Computed values

ordered Si0.5Sn0.5 (Pmm2) / GGA-PBEsol / mean atomic volume 26.8 A^3/atom